Simulation summary

lead fluoroiodide (space group No. 62) by a fit to the RPA's screening (on r2SCAN's bands) → inverse screening length μ 1.17 Å⁻¹
lithium tetrahydroberyllate (space group No. 148) by a fit to the RPA's screening (on r2SCAN's bands) → inverse screening length μ 1.05 Å⁻¹
Sr<sub>3</sub>Ga<sub>2</sub>P<sub>4</sub> (space group No. 58) by a fit to the RPA's screening (on r2SCAN's bands) → inverse screening length μ 1.20 Å⁻¹
tetragonal Li2ZnGeS4 (space group No. 82) by a fit to the RPA's screening (on r2SCAN's bands) → inverse screening length μ 1.22 Å⁻¹
Ge<sub>2</sub>SeS (space group No. 186) by a fit to the RPA's screening (on r2SCAN's bands) → inverse screening length μ 1.22 Å⁻¹
Ca<sub>3</sub>In<sub>2</sub>Te<sub>4</sub> (space group No. 164) by a fit to the RPA's screening (on r2SCAN's bands) → inverse screening length μ 1.15 Å⁻¹
MgAl2S4 (space group I-4) by a fit to the RPA's screening (on r2SCAN's bands) → inverse screening length μ 1.22 Å⁻¹
CsLiHg2Br6 (space group P1) by a fit to the RPA's screening (on r2SCAN's bands) → inverse screening length μ 1.17 Å⁻¹
Rb2TlInH4 (space group Amm2) by a fit to the RPA's screening (on r2SCAN's bands) → inverse screening length μ 1.00 Å⁻¹
K<sub>2</sub>Tl<sub>4</sub>(CO<sub>3</sub>)<sub>3</sub> (space group No. 8) by a fit to the RPA's screening (on r2SCAN's bands) → inverse screening length μ 1.22 Å⁻¹
Rb<sub>3</sub>SbBrCl<sub>5</sub> (space group No. 1) by a fit to the RPA's screening (on r2SCAN's bands) → inverse screening length μ 1.18 Å⁻¹
cesium nonachlorodibismuthate (space group No. 164) by a fit to the RPA's screening (on r2SCAN's bands) → inverse screening length μ 1.20 Å⁻¹